Calculated properties

1. AlCoNi2C (space group P4/mmm): PBEsol+DMFT largest paramagnetic-state d-shell local moment at long times 0.376 μ_B, largest unscreened (instantaneous) d-shell local moment 1.445 μ_B, quasiparticle mass enhancement 1.477
2. TiCoNi2 (space group P4/mmm), +1% isotropic strain within the (001) plane: PBEsol+DMFT largest paramagnetic-state d-shell local moment at long times 0.328 μ_B, largest unscreened (instantaneous) d-shell local moment 1.615 μ_B, quasiparticle mass enhancement 1.561
3. Fe2B (space group I4/mcm), +2.4% isotropic strain within the (001) plane: PBEsol+DMFT largest paramagnetic-state d-shell local moment at long times 0.996 μ_B, largest unscreened (instantaneous) d-shell local moment 1.989 μ_B, quasiparticle mass enhancement 2.352
4. CrB-type MnB, +3% isotropic strain within the (001) plane: PBEsol+DMFT largest paramagnetic-state d-shell local moment at long times 1.193 μ_B, largest unscreened (instantaneous) d-shell local moment 2.226 μ_B, quasiparticle mass enhancement 2.820
5. HfFePd6 (space group P4/mmm), -2.4% isotropic strain within the (001) plane: PBEsol+DMFT largest paramagnetic-state d-shell local moment at long times 2.987 μ_B, largest unscreened (instantaneous) d-shell local moment 3.090 μ_B
6. Mn2FeCoO4 (space group I-4): PBEsol+DMFT (remark: not the ground state) largest paramagnetic-state d-shell local moment at long times 4.765 μ_B, largest unscreened (instantaneous) d-shell local moment 4.789 μ_B
7. TiGeO4 (space group I-4): PBEsol+DMFT largest paramagnetic-state d-shell local moment at long times 0.039 μ_B, largest unscreened (instantaneous) d-shell local moment 1.207 μ_B
8. Co7Pt (space group P-6m2): PBEsol+DMFT largest paramagnetic-state d-shell local moment at long times 0.933 μ_B, largest unscreened (instantaneous) d-shell local moment 1.679 μ_B, quasiparticle mass enhancement 2.284
9. CoRh2Se2S2 (space group Imma): PBEsol+DMFT largest paramagnetic-state d-shell local moment at long times 0.619 μ_B, largest unscreened (instantaneous) d-shell local moment 1.593 μ_B, quasiparticle mass enhancement 1.548
10. Ca2RhZnO6 (space group C2/m): PBEsol+DMFT largest paramagnetic-state d-shell local moment at long times 1.729 μ_B, largest unscreened (instantaneous) d-shell local moment 2.197 μ_B
11. Pb2VO4 (space group I4/mmm): PBEsol+DMFT largest paramagnetic-state d-shell local moment at long times 0.715 μ_B, largest unscreened (instantaneous) d-shell local moment 1.594 μ_B, quasiparticle mass enhancement 2.138
12. SmCo2P2 (space group I4/mmm), uniaxial strain ∥ [001]: +0.8%: PBEsol+DMFT largest paramagnetic-state d-shell local moment at long times 0.376 μ_B, largest unscreened (instantaneous) d-shell local moment 1.391 μ_B, quasiparticle mass enhancement 1.694
13. Ca3Mn2O7 (space group I4/mmm): PBEsol+DMFT (remark: not the ground state) largest paramagnetic-state d-shell local moment at long times 2.882 μ_B, largest unscreened (instantaneous) d-shell local moment 3.093 μ_B
14. BaLaFeSnO6 (space group Pc): PBEsol+DMFT (remark: not the ground state) largest paramagnetic-state d-shell local moment at long times 4.699 μ_B, largest unscreened (instantaneous) d-shell local moment 4.728 μ_B
15. VW3S3Se5 (space group P3m1): PBEsol+DMFT largest paramagnetic-state d-shell local moment at long times 0.542 μ_B, largest unscreened (instantaneous) d-shell local moment 1.839 μ_B, quasiparticle mass enhancement 1.438
16. V8Hg (space group I4/mmm): PBEsol+DMFT largest paramagnetic-state d-shell local moment at long times 0.292 μ_B, largest unscreened (instantaneous) d-shell local moment 1.941 μ_B, quasiparticle mass enhancement 1.327
17. VAu (space group P4/mmm): PBEsol+DMFT (remark: not the ground state) largest paramagnetic-state d-shell local moment at long times 1.088 μ_B, largest unscreened (instantaneous) d-shell local moment 2.259 μ_B, quasiparticle mass enhancement 2.024
18. Mo2ZnO4 (space group Fd-3m), uniaxial strain ∥ [110]: -0.75%: PBEsol+DMFT largest paramagnetic-state d-shell local moment at long times 0.469 μ_B, largest unscreened (instantaneous) d-shell local moment 1.795 μ_B, quasiparticle mass enhancement 1.522
19. FeTe (space group P63/mmc): PBEsol+DMFT largest paramagnetic-state d-shell local moment at long times 2.127 μ_B, largest unscreened (instantaneous) d-shell local moment 2.504 μ_B
20. Ti4Cr3C2N5 (space group R3m), on the lattice of Hf4Cr3C2N5: PBEsol+DMFT largest paramagnetic-state d-shell local moment at long times 3.012 μ_B, largest unscreened (instantaneous) d-shell local moment 3.307 μ_B
21. CaYCo2Ga (space group Imm2): PBEsol+DMFT largest paramagnetic-state d-shell local moment at long times 0.303 μ_B, largest unscreened (instantaneous) d-shell local moment 1.435 μ_B, quasiparticle mass enhancement 1.436
22. PtNi2Si4 (space group R-3m): PBEsol+DMFT largest paramagnetic-state d-shell local moment at long times 0.000 μ_B, largest unscreened (instantaneous) d-shell local moment 0.971 μ_B, quasiparticle mass enhancement 1.043
23. NbRuCu (space group I4mm): PBEsol+DMFT largest paramagnetic-state d-shell local moment at long times 0.113 μ_B, largest unscreened (instantaneous) d-shell local moment 1.708 μ_B, quasiparticle mass enhancement 1.166
24. LaMnSbO6 (space group P312), at 9 GPa: PBEsol+DMFT largest paramagnetic-state d-shell local moment at long times 2.939 μ_B, largest unscreened (instantaneous) d-shell local moment 3.141 μ_B